DFT results

## SrCaScAg$_4$Ge$_3$ (I2$_1$2$_1$2$_1$)
HSE06 results
remark: doubtful: it includes the strain energy of another functional's geometry
energy of mixing from Ca2ScAg4Ge3 and Sr2ScAg4Ge3 in the P-4m2 structure: 2.710 meV/atom